First-principles data

Q: What does r2SCAN give for In1 Rh3 (space group I4/mmm)?
A: The DOS(EF) is 0.79 per eV per atom.

Q: What does r2SCAN give for iridium trioxide (IrO₃) (space group P6₃22)?
A: The bare Drude plasma energy is 3.77 eV, the minimum unscreened plasma energy over polarizations is 3.18 eV, the lowest-energy plasmon is 4.07 eV, the width of the transparent region above the plasmon frequency is 0.00 eV, the plasmonic quality factor −ε1/ε2 at 633 nm is 0.41 and the solar absorptance at zero transmittance is 40 %.